Calculated properties

Si3H8* → SiH3SiH2SiH2* + H* step on Si-terminated t-MoSi2(112) at a N(CH3)2 precoverage of 4.0 nm⁻², periodic surface cell of 1.24 square nanometres
functional: RPBE//rev-vdW-DF2
remark: the reactant is unbound in this method, so this means little
activation barrier from the adsorbed reactant: 1.47 eV

C in Fd-3m, N on C's site next to Sn on C's site, charge 0, spin 1/2, about Cs symmetry, nucleus: C with 4 C at 1.49 to 1.56 Å, 1.49 Å from the atom with the most spin, mean of 2 alike
functional: HSE06
isotropic ¹³C hyperfine coupling a: -25.5 MHz
axial ¹³C hyperfine coupling b (A∥ = a + 2b): 1.19 MHz
net spin on the atom (in its Voronoi cell): 0.000 electrons
net s spin on the atom (in its PAW sphere): -0.004 electrons
net p spin on the atom (in its PAW sphere): -0.015 electrons

α-cristobalite SiO2(101) slab bearing 4.9 single silanols (≡Si-OH) per square nanometer of surface, band of the antisymmetric C-H stretch of CH3 bonded to N (the lower in wavenumber of 2 such; 7 modes per cell) at the reacting site after the step Mg-O-H* + Hf(NMe2)4 → Mg-O-Hf(NMe2)3* + HNMe2 (earlier: MgCp2 binds at O-H and loses Cp as CpH, then H2O replaces the grafted group's Cp with OH, releasing CpH), slab model with a cell area of 1.6 nm²
functional: r2SCAN+rVV10
remark: not checked against measurements; the product may have lower forms
infrared intensity (per cell, field normal to the surface): 77 km/mol

N_O + H near the interface of amorphous SiO2 on amorphous InGaZnO4, a-InGaZnO4 side of interface 1, d = 3.0 Å
functional: HISS
remark: one site in one model; a metastable level in HSE06; the glass itself may hold the carrier; the passivant doesn't stay bonded at the defect; includes a wider rearrangement of the stack; the same calculation in HSE06 missed its lab check
transition level above valence band of amorphous InGaZnO4 (+2/+1): 2.56 eV

Pt adatom on W(100)
functional: transition-state theory on RPBE with r2SCAN+rVV10's prefactor
remark: the same calculation in r2SCAN+rVV10 missed its lab check on barriers
rate per path of hopping in the easiest direction (25 °C): 9.1 s⁻¹
rate per path of hopping in the easiest direction (100 °C): 1600 s⁻¹
rate per path of hopping in the easiest direction (250 °C): 610000 s⁻¹
rate per path of hopping in the easiest direction (400 °C): 1.6e+07 s⁻¹

reaction Rh(MeCp)(chd)* → Rh(cyclo[CH2CHCHCHCHCH])(MeCp)* + H* on Rh(111) precovered with 7.6 O per nm², 1.57 nm² cell, chd: 1,3-cyclohexadiene
functional: rev-vdW-DF2
remark: the layer has a lower arrangement that the search missed; the layer rearranges into a higher form than its reference, and a lower one may exist; the search may have missed a lower arrangement of the layer
C-H distance in the transition state (breaking bond): 1.54 Å
magnitude of the transition state's imaginary frequency (rigid slab): 606 cm-1
net Bader charge on the adsorbate in the transition state: 0.74 e
zero-point correction to the forward barrier: -0.14 eV

surface reaction Al(CH3CH(CH2)CH3)2(ads) + RuF5(ads) → Al(CH3CH(CH2)CH3)2F(ads) + RuF4(ads) on Al-terminated RuAl(100)
functional: harmonic transition-state theory on optB88-vdW//rev-vdW-DF2
remark: the same calculation in rev-vdW-DF2 missed its lab check on barriers; only an estimate, as no saddle converged
log10 of the backward rate constant in s⁻¹ (300 °C, per site at unit coverages): -10.9

amorphous In2O3, O atom (bonded to 3 In; 2.69 Å from the defect) at interstitial H (charge -1; as a hydroxyl; nearest metals In at 2.6 Å, In at 2.7 Å, In at 2.9 Å, In at 3.2 Å and In at 3.2 Å)
functional: HSE06 on r2SCAN geometries
remark: such values missed their lab check; a learned potential made the glass; metals trap two of the electrons, and in HSE06 such forms are almost never as stable as charge +1; includes a lasting rearrangement of the glass
quadrupole coupling C_Q of ¹⁷O: 4.08 MHz

AlRh in Pm-3m, Fe in solid solution, Δμi ≤ 0 and vacancy E_f ≥ 0 as the only bounds on the rich limits, no limits from other compounds
functional: PBEsol on r2SCAN geometries
remark: the same calculation in r2SCAN missed its lab check; this route is in doubt
equilibrium activation energy of diffusion by Rh vacancies, from its most stable site (Rh-rich): 7.28 eV
equilibrium activation energy of diffusion by Rh vacancies, from its most stable site (Al-rich): 3.99 eV

a-HfO2/a-SiO2 stack, Si atom (bonded to 4 O at 1.59 to 1.67 Å; 2.2 Å from the defect's centre; 1.0 Å into the amorphous SiO2 from the interface) at interstitial H (charge +1; 0.1 Å into the amorphous SiO2 from the interface) in a stack
functional: PBEsol ΔSCF on HSE06 geometries
remark: atoms' shifts narrowly missed their lab check; one small model of the interface; the frozen core made Si's shifts 12% too large in test molecules
core-level Si 2p binding-energy shift (relative to the same atom without the defect): 0.96 eV
initial-state part of the Si 2p shift (relative to the same atom without the defect): 0.90 eV
final-state (screening) part of the Si 2p shift (relative to the same atom without the defect): 0.06 eV

NO on η2-CuAl(001) with mixed Al/Cu termination (cell axes ordered b < c < a)
functional: RPBE//rev-vdW-DF2
remark: the same calculation in rev-vdW-DF2 missed its lab check on binding energies
harmonic free energy of adsorption at 10 Pa (200 °C): -0.54 eV
harmonic free energy of adsorption at 10 Pa (300 °C): -0.29 eV
harmonic free energy of adsorption at 10 Pa (400 °C): -0.03 eV

amorphous In-Zn oxide (In:Zn = 1:3), O atom (neighbours Zn at 1.88 Å (which has 3 O), Zn at 1.92 Å (4 O), Zn at 1.98 Å (4 O); 3.53 Å from the defect) at an O vacancy holding one H (charge 0; as H on metal; the missing O was bonded to 1 In and 3 Zn; nearest metals Zn at 1.6 Å, In at 2.1 Å, Zn at 2.1 Å, Zn at 2.1 Å and Zn at 3.1 Å)
functional: HSE06 on r2SCAN geometries
remark: a learned potential made the glass; it may ionize in a larger cell; this form is never the stable one in HSE06
net s spin on the atom (in its PAW sphere): 0.004 electrons
net p spin on the atom (in its PAW sphere): 0.047 electrons

the aqueous cleavage of the Si-B bond of SiF3-BH3⁻ (a cluster model of boron-doped silicon) by OH⁻, 3 further explicit waters, etchant at 1 mol/L, associative path
functional: LC-ωPBE-D3(BJ)/SMD//B3LYP-D4
remark: this method missed its lab check; in ωB97M-V/SMD it lies below a neighboring minimum, so is no barrier from that side; continuum solvation is poor at so high a charge
Gibbs energy of the fourth transition state relative to the separated reactants (Si-B breaks, 25 °C): 8.4 kJ/mol

single hydrogen solute atom on a substitutional site 0.7 Å below the (10-10) surface of ruthenium, H sitting off-center within the vacancy, E_f of the vacancy included
functional: BEEF-vdW on rescaled rev-vdW-DF2 geometries
remark: the same calculation in rev-vdW-DF2 missed its lab check on pure metals
substitution energy (H taken from gaseous ½ H2, Ru returned to solid Ru): 1.16 eV
segregation energy (from the like site 4.6 Å deep, negative if this site is favored): -1.48 eV

one adsorbed Al atom at a B-type step (triangular microfacet) of Al(111) with an alternating Al–Ni step edge
functional: RPBE
remark: the same calculation in r2SCAN+rVV10 missed its lab check on barriers; the adatom is metastable, as it's lower once it enters or rearranges the surface; the clean slab's structure differs between functionals; the added element's arrangement is assumed
hopping barrier along the step's foot: 0.570 eV

AlSb in F-43m, substitutional C on the Sb site at the Al-core 30° Shockley partial, Burgers vector 1/6⟨112⟩, line along ⟨110⟩, glide plane (111), core structure: glide set, with its core atoms paired along the line, one defect per 17.5 Å of line
functional: HSE06 on r2SCAN geometries
remark: not checked against measurements
most stable charge state (at the core, Fermi level at mid-gap): -1 e
most stable charge state (in the bulk, Fermi level at mid-gap): -1 e